{"formula": "clean TiN(100) slab", "case": "Si atom (bonded to 2 N and 2 C) of intact adsorbed SiMe2(NMe2)2, adsorbate coverage of 0.86 per nm²", "xc": "r2SCAN ΔSCF on r2SCAN+rVV10 geometries", "remark": "its lab check passed, but had no case like this; the hole is probably overscreened in this small cell", "core-level Si 2p3/2 binding energy (from the Fermi level, calibrated to one measured line) [eV]": 103.17}
{"formula": "wurtzite AlN with Be on 4.17% of the cation sites and Ge on 4.17% of the cation sites", "case": "stress-free, one quasi-random Al44Be2Ge2N48 cell", "xc": "r2SCAN+rVV10", "density [g/cm³]": 3.400, "effective polar phonon frequency (perpendicular to c) [cm-1]": 668, "effective polar phonon frequency (along c) [cm-1]": 616}